Calculated properties

Mg3(PO4)2·22H2O (space group #2) by r²SCAN+rVV10 => nearest-neighbour H–O distance 0.97 Å, nearest-neighbour P–O distance 1.54 Å, nearest-neighbour Mg–O distance 2.02 Å
Na3CuSb3 (space group #12) by r²SCAN+rVV10 => atomic volume 26 Å^3/atom